Simulation summary

monoclinic HfO2 in P21/c, P on O's site, on the O site with 3 Hf neighbours at a mean 2.08 Å, net spin 0 μB at charge +1 and 1 μB at charge 0 by HISS (remark: it has rearranged away from the named sites; a lower electronic state was found; one charge is never the lowest (negative U); the carrier changes its orbital on the way; such barriers missed their lab check, and real ones can be far lower) => Marcus barrier for conduction-band electron capture by the +1 charge state 0.00 eV
diamond cubic Si in Fd-3m, Pd on Si's site next to interstitial H, net spin 0 μB at charge +1 and 1 μB at charge 0 by hybrid DFT (HSE06) (remark: other motions may carry the capture; the carrier changes its orbital on the way; such barriers missed their lab check, and real ones can be far lower) => non-radiative hole-capture barrier by Marcus theory, starting from charge state 0 0.22 eV